Simulation summary

Task: estimate the a photodiode's simulation (drift-diffusion, with r2SCANh's gap and AMSET on r2SCAN's bands) result for In7SbSi8O28 (C2) (wavelength: 345, thickness: 1000, diameter: 30, bias: 2, gap: own, bands: semilocal).
Answer: photodiode 3 dB bandwidth 0.14 GHz, QE at 345 nm 32 %, bandwidth-efficiency product 0.05 GHz and J_sat 54.4 A/cm²